Calculated properties

crystal & space group & case & theory & remark & result & expt. \\
\hline
MgCdZn2O4 & No. 111 & Mg_Zn (q = 0) center, 32 atoms per supercell & HSE06 & - & calculated largest eigenvalue gap in the neighborhood of the Fermi level 2.542 eV; calculated E_LUMO − E_HOMO 2.542 eV & - \\
SrSc2TiO6 & No. 31 & - & HSE06 & - & calculated largest eigenvalue gap in the neighborhood of the Fermi level 4.933 eV; calculated E_LUMO − E_HOMO 4.933 eV & - \\
c-Zr3N4 & I-43d & - & HSE06 & - & calculated largest eigenvalue gap in the neighborhood of the Fermi level 1.578 eV; calculated E_LUMO − E_HOMO 1.578 eV & band gap = 1.6 eV (cubic Th3P4 type, direct; spectroscopy combined with theory, soft X-ray spectroscopy) \\
6H-Ba4Ta2O9 & No. 176 & Hf_Ta center, sublattice concentration 1/4 & DD-RSH-CAM & - & calculated largest eigenvalue gap in the neighborhood of the Fermi level 4.181 eV; net μ_spin per cell 1 Bohr magnetons; largest local spin magnetic moment μ_spin 0.777 Bohr magnetons & - \\
ZrMo2O8 & No. 12 & Ta_Mo center, sublattice concentration 1/8 & HSE06 & doubtful: the cells may differ in a second way, such as a distortion that only some of them made, so their differences needn't come from the stated change & calculated largest eigenvalue gap in the neighborhood of the Fermi level 2.474 eV; calculated E_LUMO − E_HOMO 2.474 eV & - \\
B4PAsSb2 & No. 121 & As_P (q = 0) center, 40 atoms per supercell & WC & - & calculated largest eigenvalue gap in the neighborhood of the Fermi level 0.740 eV; calculated E_LUMO − E_HOMO 0.740 eV & - \\
Ca2NiTe4O10Cl2 & P-1 & - & DD-RSH-CAM & - & calculated largest eigenvalue gap in the neighborhood of the Fermi level 5.556 eV; calculated E_LUMO − E_HOMO 5.556 eV; largest local spin magnetic moment μ_spin 1.840 Bohr magnetons & - \\
ZnTa2O6 & No. 44 & S_O center (site 2 of 3), sublattice concentration 1/24 & HSE06 & - & calculated largest eigenvalue gap in the neighborhood of the Fermi level 2.819 eV; calculated E_LUMO − E_HOMO 2.819 eV & undoped ZnTa2O6 (Pbcn): band gap = 4.36 eV \\
KCaCl3 & Cmcm & Na substituting for Ca, 1 in 6 & PBEsol & doubtful: the moment doesn't fit the electron count, so bands are partly filled on this k-mesh & calculated largest eigenvalue gap in the neighborhood of the Fermi level 5.279 eV; calculated E_LUMO − E_HOMO 0.000 eV & - \\
MgGeP2 & I-42d & - & DD-RSH-CAM & - & calculated largest eigenvalue gap in the neighborhood of the Fermi level 2.197 eV; calculated E_LUMO − E_HOMO 2.197 eV & MgGeP2 (sphalerite, F-43m): band gap = 2.0 eV \\
CsSiTe3 & No. 9 & - & HSE06 & - & calculated largest eigenvalue gap in the neighborhood of the Fermi level 2.087 eV; calculated E_LUMO − E_HOMO 2.087 eV & - \\
ordered PbS0.625Se0.375 & No. 2 & Se_i (q = 0) center, 32 atoms per supercell & r2SCAN & - & calculated largest eigenvalue gap in the neighborhood of the Fermi level 0.733 eV; calculated E_LUMO − E_HOMO 0.733 eV & - \\